{"compound": "H2* → 2 H* on CH2CHCHCH2-precovered Mo(110) (1.8 CH2CHCHCH2/nm²)", "system": "slab cell with a surface area of 1.12 nm²", "method": "rev-vdW-DF2", "remark": "the layer has a lower arrangement that the search missed", "transition-state H–H bond length for the bond being broken [Å]": 1.08, "magnitude of the imaginary vibrational wavenumber at the saddle point, slab kept rigid [cm⁻¹]": 836, "net adsorbate charge at the transition state from Bader analysis [e]": -0.35, "ZPE(TS) − ZPE(reactant state) [eV]": -0.08}
{"compound": "H2* → 2 H* on Co/Si-terminated CoSi(100) with 17.9 H atoms per nm² preadsorbed", "system": "slab cell with a surface area of 1.17 nm²", "method": "rev-vdW-DF2", "remark": "getting through the layer probably has a higher barrier", "transition-state H–H bond length for the bond being broken [Å]": 1.30, "magnitude of the imaginary vibrational wavenumber at the saddle point, slab kept rigid [cm⁻¹]": 687, "net adsorbate charge at the transition state from Bader analysis [e]": -0.23, "ZPE(TS) − ZPE(reactant state) [eV]": 0.01}